gaseous Mg(OH)⁻, singlet, anion of: hydroxomagnesium by ωB97X-D3(BJ) → Mg-O distance 1.887 Å
ordinary Hf–O bond in the vicinity of the interface of amorphous HfO2 on amorphous InGaZn4O7, 1.7 Å into the amorphous HfO2 from interface 2, total charge 0, reaction: Hf-O + H2 → Hf-H + H-O by r2SCAN (remark: one path at one site in one model; not checked against measurements) → energy of the initial state relative to the neutral site alone and H2 in the gas 1.99 eV, energy of the transition state relative to the neutral site alone and H2 in the gas 2.29 eV, energy of the final state relative to the neutral site alone and H2 in the gas 1.72 eV
CH3CH2OH* dissociation to CH3CH2O* + H* on F/Mo(110) with 10.7 F atoms/nm², A = 1.12 nm² by optB88-vdW//rev-vdW-DF2 (remark: the same calculation in rev-vdW-DF2 missed its lab check on clean surfaces' barriers; the layer has a lower arrangement that the search missed; the barrier may be too high, as the path starts above the reactants' lowest state) → activation barrier from the adsorbed reactant 0.89 eV, reverse activation barrier from the separately adsorbed products 1.95 eV, energy of the transition state less that on the clean surface, both relative to the gas 0.22 eV
the aqueous cleavage of the Ga-N bond of Ga(OH)2(H2O)-NHGa(OH)2(H2O) (a cluster model of GaN) by Cl⁻, 3 further explicit waters, etchant at 1 mol/L, a path on which the metal first binds the new group by r²SCAN-D4/SMD//B3LYP-D4 (remark: this method missed its lab check; in ωB97M-V/SMD it lies below a neighboring minimum, so is no barrier from that side; includes the metal's uptake of water; the metal may hold too few waters; forms with a further bridge, which can be much lower, were left out) → Gibbs energy of the first transition state relative to the separated reactants (Ga-Cl forms and H transfer, 25 °C) -11.0 kJ/mol
F adlayer on the Si-terminated C54 TiSi2(111) surface, A = 1.36 nm² by rev-vdW-DF2 (remark: the surface itself rearranges; may be far too high, as forms that rebuild the surface were set aside) → work function (15.4 per nm²) 6.30 eV, mean Bader charge per adsorbate (15.4 per nm²) -0.84 e, work function (17.6 per nm²) 6.25 eV, mean Bader charge per adsorbate (17.6 per nm²) -0.82 e
Si vacancy near the interface of SiO2 on 4H-SiC(11-20), site coordinated to 4 C in the 4H-SiC layer, at a distance of 3.8 Å from interface 2 by HSE06 (remark: one site in one model; the defect moves or rebonds away from this site) → net spin moment (charge state +1) 1 μB, shortest distance across the vacancy, C-C (charge state +1) 1.56 Å, largest Hirshfeld spin of one atom, on C (charge state +1) 0.48 μB
H-covered Si(001)-2×1, with its top two layers of Ge, reaction H* + H* → H2(g) (recombinative desorption) at the two atoms of one dimer (Ge-H and Ge-H), surface supercell of 2.36 nm² by HSE06-D3(BJ)//r²SCAN+rVV10 (remark: not checked against measurements; other bonds change too; the surface rearranged as it relaxed) → reaction energy (to the separated products) 1.43 eV, reaction energy (to the adsorbed products, before desorption) 1.33 eV, desorption energy of the gaseous product 0.10 eV
the gas-phase dissociative ionization e⁻ + Ta(NtBu)(OH)2 → Ta(OH)2 + NtBu⁺ (rearranged) + 2 e⁻ by ωB97M-V//ωB97X-D3(BJ) (remark: not checked against measurements; a ground state's spin is unsure) → thermochemical threshold energy at 0 K 11.56 eV
hydrogenated amorphous silicon carbonitride (SiCN:H) with 39% H (modelled as Si36N22C28H54), reaction Si-N + H2S → Si-SH + H-N of one molecule with one Si-N bond, at one 1.77 Å bond picked for a low transition state, with the attacked Si bonded to 2 N and 2 C, and the leaving N to 1 H and 2 Si at angles of 116° and 118° to the bond by r²SCAN+rVV10 (remark: not checked against measurements; the glass is a bond-switching model) → energy of the molecule beside the bond before it reacts (relative to the free gas and the empty glass) -0.43 eV
amorphous InGaZnO4 of low density (5.24 g/cm³), In atom (neighbours O at 2.01, 2.06, 2.06 and 2.15 Å; nearest metal Zn at 3.00 Å; 5.1 Å from the defect) at an O vacancy (charge +1; the missing O was bonded to 2 Ga and 2 Zn; nearest metals Ga at 1.7 Å, Ga at 1.9 Å, Zn at 2.5 Å, Zn at 3.3 Å and Zn at 3.7 Å) by r2SCAN (remark: not checked against measurements; a learned potential made the glass; this method's Ga and In couplings were 30 to 70% too small in two measured radicals; the isotropic part lacks core polarization; this form is never the stable one in HSE06) → isotropic ¹¹⁵In hyperfine coupling 164 MHz, principal ¹¹⁵In hyperfine value (smallest in size) 157 MHz, principal ¹¹⁵In hyperfine value (middle in size) 158 MHz, principal ¹¹⁵In hyperfine value (largest in size) 175 MHz
reaction Ti(C6H6)2* → Ti(cyclo[CCHCHCHCHCH])(C6H6)* + H* on Al-terminated γ-TiAl(110) by RPBE//rev-vdW-DF2 (remark: may include the slab's own magnetism; the barrier may be too low, as DFT didn't follow the whole path; the reactant is unbound in this method, so this means little) → activation barrier from the adsorbed reactant 0.86 eV
gaseous SiH2(OEt), name: ethoxodihydridosilicon by binary-encounter-Bethe (BEB) theory on Hartree-Fock orbitals with an ωB97M-V threshold (remark: not checked against measurements) → peak total electron-impact ionization cross section 10.5 Å², electron energy at the peak of the ionization cross section 74 eV
wurtzite GaN in P63mc, As on N's site, charge +1, spin 1/2, about C1 symmetry, nucleus: N with 4 Ga at 1.93 to 1.97 Å, 3.2 Å from the atom with the most spin by r²SCAN on HSE06 geometries (remark: in a test radical the isotropic part was over 25% off the all-electron value) → isotropic ¹⁴N hyperfine coupling a 9.84 MHz, axial ¹⁴N hyperfine coupling b (A∥ = a + 2b) 4.58 MHz
Si3N4(10-10) (β phase, clean surface + 3.0 adsorbed HCl per nm²), reaction HCl(g) → HCl(surface, split or whole), cell area 1.32 nm² by RPBE//r²SCAN+rVV10 (remark: not checked against measurements; a rebuilt layer, which a real surface needn't reach) → mean reaction energy (from zero up to this coverage) -3.63 eV, mean reaction energy (from 2.3 per nm² up to this coverage) -3.20 eV
isolated neutral Cl–Ar atom pair, lowest electronic state found, unrestricted calculation by scalar-relativistic Hartree-Fock (remark: unlike r2SCAN's) → net number of unpaired spins (0.7 Å apart) 5, net number of unpaired spins (0.8 Å apart) 3
NH2N(ads) → NH2(ads) + N(ads) on the W(110) surface by optB88-vdW//rev-vdW-DF2 (remark: the same calculation in rev-vdW-DF2 missed its lab check) → activation barrier from the adsorbed reactant 0.41 eV
Si(100)-(2×1), with one H on each dimer atom, full inhibitor layer of butanal (bound by butanal + H* → C4H9O*), 1.18 nm² cell, 6.8 molecules per nm² by r²SCAN+rVV10 (remark: this layer may not form) → diameter of the widest opening once the most weakly held molecule is removed 2.0 Å, fraction of the surface covered by the molecules' van der Waals spheres 1, diameter of the widest opening 0.0 Å, mean height of the molecules' top atoms above the surface 7.0 Å
indium zinc oxide (amorphous, 1 In per 2 Zn), O atom (bonded to 2 In and 1 Zn; to 3 In and 1 Zn without the defect; 2.98 Å from the defect) at an O vacancy (charge 0; the missing O was bonded to 3 In and 1 Zn; nearest metals In at 1.2 Å, Zn at 2.1 Å, In at 2.3 Å, In at 3.1 Å and In at 3.2 Å) by r2SCAN (remark: such values missed their lab check; a learned potential made the glass; the structure isn't a minimum in HSE06) → quadrupole coupling C_Q of ¹⁷O 5.48 MHz, field-gradient asymmetry η 0.28
gaseous Nb(SH)4⁺, singlet, cation of: tetrakis(sulfanyl)niobium by ωB97X-D3(BJ) → shortest Nb-S distance (center to ligand) 2.267 Å, longest Nb-S distance (center to ligand) 2.295 Å, smallest S-Nb-S angle 106 degrees, largest S-Nb-S angle 116 degrees
4H-SiC(0001) with all other sites capped by H, reaction CH3* → CH2* + H* (decomposition of an adsorbed fragment; the group's H moves to a surface Si atom that is two bonds from its site) at two neighbouring top atoms (Si-CH3 and bare Si), surface supercell of 0.98 nm² by r²SCAN+rVV10 → zero-point correction to the activation barrier -0.16 eV, zero-point correction to the reaction energy -0.13 eV
reaction Si(SiH3)F2-SiH3 + F⁻ (Si-Si cleavage, aqueous, Si cluster model), 3 additional explicit water molecules, 1 M etchant, associative mechanism by LC-ωPBE-D3(BJ)/SMD//B3LYP-D4 (remark: this method missed its lab check) → Gibbs energy of the reactant complex relative to the separated reactants (25 °C) 33.3 kJ/mol, Gibbs energy of the first intermediate relative to the separated reactants (adduct, 25 °C) -1.6 kJ/mol, Gibbs energy of the second intermediate relative to the separated reactants (with the bond broken and a new group on the center, 25 °C) 70.5 kJ/mol, Gibbs energy of the third transition state relative to the separated reactants (Si-O forms and H transfer, 25 °C) 72.6 kJ/mol, Gibbs energy of the product complex relative to the separated reactants (25 °C) -110.4 kJ/mol
am-Ga2O3, O atom (bonded to 3 Ga; 2.15 Å from the defect) at an O vacancy (charge 0; the missing O was bonded to 3 Ga; nearest metals Ga at 1.3 Å, Ga at 1.7 Å, Ga at 2.4 Å, Ga at 3.3 Å and Ga at 3.7 Å) by LAK on r²SCAN geometries (remark: such values missed their lab check; a learned potential made the glass) → quadrupole coupling C_Q of ¹⁷O 5.82 MHz
CH2CHCH(ads) → CHCHCH(ads) + H(ads) on the Rh(211) surface by harmonic transition-state theory on RPBE//rev-vdW-DF2 → log10 of the forward rate constant in s⁻¹ (200 °C) 7.4, log10 of the forward rate constant in s⁻¹ (300 °C) 8.4, log10 of the forward rate constant in s⁻¹ (400 °C) 9.1, log10 of the backward rate constant in s⁻¹ (300 °C, per site at unit coverages) 6.6
the reaction SiCl(CH3)2* → SiClCH3* + CH3* on Ru(0001) by harmonic transition-state theory on optB88-vdW//rev-vdW-DF2 (remark: the same calculation in rev-vdW-DF2 missed its lab check on barriers) → log10 of the forward rate constant in s⁻¹ (200 °C) 8.4, log10 of the forward rate constant in s⁻¹ (300 °C) 9.0, log10 of the forward rate constant in s⁻¹ (400 °C) 9.5, log10 of the backward rate constant in s⁻¹ (300 °C, per site at unit coverages) 6.2
cubic indium(III) phosphide in F-43m, No. 216, Ti_In at the (111) intrinsic stacking fault, charge state +1 by HSE06 on r²SCAN geometries (VASP) (remark: not checked against measurements; uncertain by about 0.005 eV from the potential step across the fault) → segregation energy (on the site nearest the fault plane, negative if bound, from the side of the polar fault on which the guest's energy is lower) -0.028 eV
reaction of F⁻ with the Ge(GeH3)2F–H cluster model of Ge that breaks the Ge–H bond in water, 3 additional explicit water molecules, 1 M etchant, associative mechanism by PBE0-D3(BJ)/SMD//B3LYP-D4 (remark: this method missed its lab check; the change with temperature is unreliable; ωB97M-V's barriers for Ge and SiGe are far above those from measured etch rates) → log10 of the Eyring rate per bond in s⁻¹ (80 °C, 1 mol/L of etchant) -11.1
interstitial Mo in amorphous Ni50Ta50, relaxation started from the biggest holes in the network, averaged over sites by RPBE on r²SCAN geometries (remark: not checked against measurements; a learned potential made the glass) → solution energy (against bulk Mo) 0.80 eV, solution energy at the easiest hop's saddle (against bulk Mo) 2.11 eV
TiN (100), bare, tricarbonyl(trimethylenemethane)ruthenium adsorbed on a full inhibitor layer of pyridine (bound by pyridine → C5H4N* + ½ H2; 4.5 per nm²), supercell area of 1.78 nm² by rev-vdW-DF2//r²SCAN+rVV10 (remark: not checked against measurements; its electronic state is in doubt) → molecular adsorption energy (negative if bound) -0.33 eV
hybrid organosilica glass (SiCOH) with CH2 substituted for one in four bridging oxygens (simulation cell Si32C16O48H32), reaction Si-C + HCl → Si-Cl + H-C of one molecule with one Si-C bond, 1.87 Å bond selected for a low-energy activated complex, first shell of 2 O and 2 C for the attacked Si, 2 H and 2 Si for the leaving C, Si–C–neighbor angles 109°, 110°, 111° by transition-state theory on r²SCAN+rVV10 (remark: not checked against measurements; the glass is a bond-switching model; no tunnelling or back reaction) → log10 of the prefactor in s⁻¹ (including the zero-point term, 900 °C) 12.9
penetration of atomic hydrogen into the silicon-terminated (111) surface of CoSi2, H coverage 2.0 × 10¹⁴ cm⁻², on-surface → subsurface (to 2.58 Å depth), lowest-energy site for each, w/o tunneling by RPBE + harmonic transition-state theory on rescaled rev-vdW-DF2 geometries and vibrations (remark: not checked against measurements; the thin clean slab is slightly more stable with its upper planes slid) → log10 of the rate constant in s⁻¹ (200 °C) -0.7, log10 of the rate constant in s⁻¹ (300 °C) 1.7, log10 of the rate constant in s⁻¹ (400 °C) 3.4
gaseous AlH3(PMe3), name: trihydrido(trimethylphosphine)aluminium by CCSD(T)//ωB97X-D3(BJ) (remark: not checked against measurements; the ion is at best metastable; a dipole-bound anion wouldn't show in this basis) → adiabatic electron affinity (the anion is in loosely held pieces) -0.46 eV
monoclinic hafnium dioxide in P21/c, No. 14, defect pair of O-site N and Hf-site Y (N_O–Y_Hf), defect charge +4, O site with CN = 3, C1 point symmetry by HSE06 at r²SCAN's lattice → mean distance from N to 2 O neighbours (for the defect's N) 1.246 Å